Simulation summary

Q: What does harmonic transition-state theory on RPBE//rev-vdW-DF2 give for the transfer of a 1,3-cyclohexadiene ligand from adsorbed RuO(chd) to the Ru(0001) surface to leave adsorbed RuO (chd: 1,3-cyclohexadiene) (remark: the barrier may be far too high, as the path may not begin at the reactant's lowest pose; only an estimate, as no saddle converged)?
A: The log10 of the forward rate constant in s⁻¹ (200 °C) is -1.9, the log10 of the forward rate constant in s⁻¹ (300 °C) is 0.9, the log10 of the forward rate constant in s⁻¹ (400 °C) is 2.9 and the log10 of the backward rate constant in s⁻¹ (300 °C, per site at unit coverages) is 0.3.

Q: What does optB88-vdW//rev-vdW-DF2 give for the reaction CH3C(C)CH* → CH3CC* + CH* on Mo(110) (remark: not checked against measurements)?
A: The reaction energy (each species adsorbed separately) is -0.84 eV.

Q: What does transition-state theory on HSE06-D3(BJ)//r2SCAN+rVV10 give for the reaction OctPO3H2 → C8H18O3P* + H* (by O-H scission; OctPO3H2 = octylphosphonic acid) on amorphous Al2O3 with 7.2×10¹⁴ OH/cm² (A = 2.22 nm², P = 10 Pa) (remark: r2SCAN+rVV10 missed its lab check on sticking probabilities; one patch of a glass that a learned potential made; other bonds change too; the slab has a lower form)?
A: The log10 of the reverse rate constant in s⁻¹ (250 °C) is 7.8.

Q: What does B2GP-PLYP-D3(BJ)//ωB97X-D3(BJ) give for the dipolar dissociation (DD) channel e⁻ + TaO2(OH) → [OH]⁻ + [TaO2]⁺ + e⁻ (gas phase) (remark: not checked against measurements)?
A: The thermochemical threshold energy at 0 K is 11.73 eV.

Task: estimate the ωB97X-D3(BJ) result for gaseous TaHCl⁺ (triplet, cation of: chlorohydridotantalum).
Answer: Ta-H distance 1.732 Å, Ta-Cl distance 2.175 Å and Cl-Ta-H angle 107 degrees

Q: What does r2SCAN ΔSCF on r2SCAN+rVV10 geometries give for a C atom (in C6H14NSi; bonded to 3 H and Si; one of 2 alike) of the adsorbed product of the step O-H* + SiMe3(NC4H8) → O-SiMe2(NC4H8)* + CH4 on amorphous SiO2 with 4.1 OH per nm² (coverage 0.69 per nm²) (remark: not checked against measurements; one small patch, and a learned potential made the glass; the surface is metastable, as it has a lower form; the product may have lower forms)?
A: The core-level C 1s binding-energy shift (relative to C bonded to 3 H and Si in gaseous SiMe3(NC4H8)) is 0.29 eV, the initial-state part of the C 1s shift (relative to C bonded to 3 H and Si in gaseous SiMe3(NC4H8)) is 0.83 eV and the final-state (screening) part of the C 1s shift (relative to C bonded to 3 H and Si in gaseous SiMe3(NC4H8)) is -0.54 eV.

Q: What does r2SCAN with semicore states give for a Zn atom (bonded to 4 O at 1.99 to 2.14 Å) in amorphous InGaZnO4 (cooled at 3 K/ps) (defect-free, quenched sample 2) (remark: such values missed their lab check; a learned potential made the glass)?
A: The quadrupole coupling C_Q of ⁶⁷Zn is -7.7 MHz.

Q: What does DFT (PBEsol) give for O at the Σ9 (111)/(-1-15)[1-10] asymmetric tilt grain boundary in fcc Cu (one solute atom per 1.00 nm²) (remark: the same calculation in r2SCAN missed its lab check)?
A: The segregation energy from an interstitial site in bulk Cu (negative if bound) (most stable site) is -0.85 eV.

Q: What does B2GP-PLYP-D3(BJ)//ωB97X-D3(BJ) give for the gas-phase dissociative electron attachment e⁻ + toluene → C7H7 (SMILES Cc1[c]cccc1) + H⁻ (remark: not checked against measurements)?
A: The thermochemical threshold energy at 0 K is 4.26 eV.

Task: estimate the DFT (r2SCAN) result for a Zn atom (bonded to 4 O; 3.18 Å from the defect) at an O vacancy (charge +2; the missing O was bonded to 2 In and 2 Zn; nearest metals Zn at 1.7 Å, In at 2.6 Å, Ga at 3.0 Å, Zn at 3.1 Å and Zn at 3.2 Å) in amorphous In-Ga-Zn oxide (In:Ga:Zn = 1:1:2) (remark: such values missed their lab check; a learned potential made the glass; includes a lasting rearrangement of the glass).
Answer: quadrupole coupling C_Q of ⁶⁷Zn -28.5 MHz and field-gradient asymmetry η 0.82

Q: What does ωB97M-V//ωB97X-D3(BJ) give for gaseous Ni(EtCp)(OH) (name: (ethylcyclopentadienyl)(hydroxo)nickel)?
A: The ground-state spin multiplicity is 3.

Q: What does r2SCAN on HSE06 geometries give for F_i–H_i in monoclinic HfO2 (charge +1, spin 1/2, about C1 symmetry, nucleus: Hf with 7 O at 2.04 to 2.24 Å, 4.25 Å from the atom with the most spin) (remark: the isotropic part lacks core polarization)?
A: The isotropic ¹⁷⁷Hf hyperfine coupling a is 11.2 MHz and the axial ¹⁷⁷Hf hyperfine coupling b (A∥ = a + 2b) is 2.80 MHz.

Q: What does DFT (PBEsol) give for the band of the symmetric Si-H stretch of SiH3 bonded to Si (2 modes per cell) at the reacting site after the step Si2H6(g) → SiH3* + SiH3* (at the two atoms of one dimer (bare Si and bare Si)) on otherwise H-covered Si(001)-2×1 (2.4 nm² cell) (remark: the product may have lower forms)?
A: The mean length of the stretching bonds is 1.500 Å.

Q: What does ωB97M-V//ωB97X-D3(BJ) give for the gas-phase dissociation InMeCl → InMe + Cl (remark: not checked against measurements)?
A: The bond dissociation energy at 0 K is 2.77 eV.

Q: What does DFT (LDA) give for wurtzite GaN containing 25 at.% scandium relative to total cations ((0001) epitaxial film, +1% biaxial strain, alloy modeled by one Ga36Sc12N48 SQS) (remark: not checked against measurements)?
A: The electromechanical coupling kt² is 10.8 %.

Task: estimate the r2SCAN + Boltzmann transport with a constant relaxation time result for tetragonal Ti3Pd5 (P4/mmm) (r2SCAN lattice parameters and atomic positions) (remark: this method missed its lab check on Hall coefficients for a constant mean free path; the lattice has imaginary phonons at 295 K in one or more functionals; the mean Hall coefficient's sign depends on the scattering that is assumed; so anisotropic that a polycrystal's value can lie far from the mean).
Answer: ordinary weak-field Hall coefficient at 295 K (negative if electron-like) (field along a) -3.63 ×10⁻¹⁰ m³/C, ordinary weak-field Hall coefficient at 295 K (negative if electron-like) (field along c) 0.785 ×10⁻¹⁰ m³/C and ordinary weak-field Hall coefficient at 295 K (negative if electron-like) (averaged over directions) -2.16 ×10⁻¹⁰ m³/C

Q: What does DFT (r2SCAN) give for interstitial O in non-crystalline In-Ga oxide of metal ratio In:Ga = 1:2 (charge 0, as a peroxide ion, with O bonded to Ga at 1.91 Å, Ga at 1.94 Å, and O bonded to Ga at 1.99 Å, Ga at 2.03 Å) (remark: a learned potential made the glass)?
A: The O-O bond length is 1.455 Å, the highest harmonic wavenumber of the defect's atoms, with the host held is 947 cm-1 and the mean Bader charge of that O is -0.71 e.

Q: What does r2SCAN+rVV10 give for the reaction Sr-O + H2O → Sr-OH + H-O of one molecule with one Sr-O bond in a-SrTiO3 (at one typical 2.65 Å bond of the attacked SrO7 unit, leaving-group O attached to 1 Ti and 3 Sr, its other bonds at 101°, 116° and 125° to this one) (remark: barely checked against measurements; a learned potential made the glass; other bonds change too; probably about 0.2 eV too low, to judge by coupled cluster on molecules; the search is unsure in glasses with a metal; next to no barrier is left with zero-point energy; a higher saddle may lie on the way)?
A: The activation barrier (from the molecule's lowest state beside the bond) is 0.02 eV.

Task: estimate the transition-state theory with Eckart tunneling on ωB97M-V//ωB97X-D3(BJ) result for the gas-phase silylation Ru(dmpd)2 + SiH4 → Ru(SiH3)(dmpd) + Hdmpd (Hdmpd: 2,4-dimethyl-1,3-pentadiene, dmpd: 2,4-dimethylpentadienyl) (remark: not checked against measurements; in ωB97M-V at 300 °C it's limited by the products' separation, so only an upper bound; part of the path wasn't followed, so the barrier may be higher).
Answer: log10 of the rate constant in cm³ molecule⁻¹ s⁻¹ (100 °C, high-pressure limit) -31.1, log10 of the rate constant in cm³ molecule⁻¹ s⁻¹ (200 °C, high-pressure limit) -25.4, log10 of the rate constant in cm³ molecule⁻¹ s⁻¹ (300 °C, high-pressure limit) -21.7 and log10 of the rate constant in cm³ molecule⁻¹ s⁻¹ (400 °C, high-pressure limit) -19.2

Task: estimate the transition-state theory on PBEsol result for Ru_1 on Hf(0001) (remark: the same calculation in r2SCAN+rVV10 missed its lab check on barriers).
Answer: rate per path of hopping in the easiest direction (25 °C) 1.4e+06 s⁻¹, rate per path of hopping in the easiest direction (100 °C) 2.8e+07 s⁻¹, rate per path of hopping in the easiest direction (250 °C) 8.3e+08 s⁻¹ and rate per path of hopping in the easiest direction (400 °C) 5.4e+09 s⁻¹

Q: What does r2SCAN+rVV10 give for SiHCl3 adsorbed on hydroxylated wurtzite ZnO(10-10), with 3.0 terminal OH, 3.0 bridging OH and 3.0 H2O per nm² (coverage 0.75 per nm², intact) (remark: at best metastable, as a reacted form is lower in r2SCAN+rVV10; a bond of the surface opens)?
A: The net Bader charge on the adsorbate is 0.09 e and the vacuum level shift on adsorption is 0.94 eV.

Task: estimate the PBEsol ΔSCF on r2SCAN+rVV10 geometries result for a Si atom (in F2Si; bonded to 2 F, and to N and Si of the surface) of reacted SiF2 (turned into F2H2NSi (with NH2 from the slab, on Si)) on β-Si3N4(0001) slab terminated by 6.0 NH2 and 6.0 NH per square nanometer of surface (areal coverage of 0.67 per square nanometer) (remark: its lab check passed, but had no case like this; other products may be lower).
Answer: core-level Si 2p3/2 binding energy (from the vacuum level of the adsorbate-free surface, calibrated to one measured line) 105.83 eV and core-level Si 2p3/2 binding-energy shift (relative to the substrate's own line) 1.28 eV

Q: What does rev-vdW-DF2 give for CH2C* dissociation to CHC* + H* over ε-TaN(10-11) with N termination (remark: not checked against measurements)?
A: The reaction energy (each species adsorbed separately) is -0.48 eV.

Q: What does LAK give for tetragonal Hf2Ag (I4/mmm) (r2SCAN lattice parameters and atomic positions)?
A: The mean Fermi velocity is 6.06 ×10⁵ m/s.